DFT results

DFT-PBE predicts that Cs6Pr4Te9 in P2/m has a density of 4.67 g/cm³ and an energy above competing phases of 41 meV/atom. r2SCAN+rVV10 gives Hg1201 in No. 123 a density of 7.00 g/cm³, an energy above competing phases of -23 meV/atom and a cohesive energy of 4.47 eV/atom.